DFT results

- Bi1 In1 Se2 Te1 [R3m, #160], sheet, layer number N = 1: PBE+D3(BJ) theoretical minimum direct energy gap 0.442 eV
- K2NaNb3S9 [P3m1]: GGA-PBE ρ 3.084 g/cm3, nearest-neighbor distance averaged over all atoms 2.491 Å, a-axis length 6.907 Å, length of lattice vector c 8.711 Å, mean K–neighbor distance (12 nearest neighbors) 3.492 Å, mean Na–neighbor distance (12 nearest neighbors) 3.494 Å
- BiSb3Se2Te4 [Cm], sheet, 2 layers: PBE+D3(BJ) effective mass of electrons 0.09 m₀
- C2 Hf3 N6 Zr5 [Pm, #6]: WC (remark: doubtful: it includes the strain energy of another functional's geometry) ΔE_f -1.72 eV atom⁻¹